compound, space group, case, theory, result
SrGeSO6, "P312, trigonal", -, DFT (r2SCAN), static dielectric constant 10.0
BaCuSn3, I4mm, -0.5% biaxial strain in the (100) plane, BEEF-vdW, density of states within about 0.2 eV of the Fermi energy 0.307 states/eV per atom; total energy per atom referenced to zero strain 0.290 meV/atom; average in-plane stress (σxx + σyy)/2 (tensile > 0) -0.242 GPa